bare tetragonal W2N(001), of the β-Mo2N type versus amorphous HfO2 with 6.7 OH per nm², initial uptake of tetrakis(dimethylamido)hafnium with no inhibitor, p_precursor = 10 Pa
functional: transition-state theory on optB88-vdW//r2SCAN+rVV10 (no better than guessing on published processes)
remark: r2SCAN+rVV10 missed its lab check on sticking probabilities; first steps on ideal surfaces, not a film's selectivity; one patch of a glass that a learned potential made; the slab has a lower form; this approach missed its lab check on selectivity; uptake on W2N(001) may be too high
log10 of the uptake rate on W2N(001) over that on HfO2 (150 °C): 0.0
log10 of the uptake rate on W2N(001) over that on HfO2 (250 °C): 0.0
log10 of the uptake rate on W2N(001) over that on HfO2 (350 °C): 0.0